Calculated properties

La2Zn5In [Cmcm] | r²SCAN | first-neighbor distance r(Zn–Zn) 2.56 angstrom | Zn–In nearest-neighbor distance 2.68 angstrom | La–Zn nearest-neighbor distance 3.16 angstrom
strontium monoxide [P63/mmc] | r²SCAN | Sr–O nearest-neighbor distance 2.57 angstrom